Task: estimate the LDA result for a (100)-oriented tetragonal Li2InSbSe4 surface in I-4m2 (13.9 Å film) (remark: doubtful).
Answer: work function 5.00 eV

Task: estimate the mBEEF result for a (010)-oriented monoclinic Ru3Pt2Ag surface in Cm (6.8 Å film).
Answer: work function 4.68 eV

Task: estimate the BEEF-vdW result for a (010)-oriented orthorhombic Co2Pt6Ni surface in Fmmm (16.8 Å film).
Answer: work function 5.61 eV

Task: estimate the PBEsol result for a (100)-oriented monoclinic Mg3Rh2Zn4 surface in C2/m (12.5 Å film).
Answer: work function 3.87 eV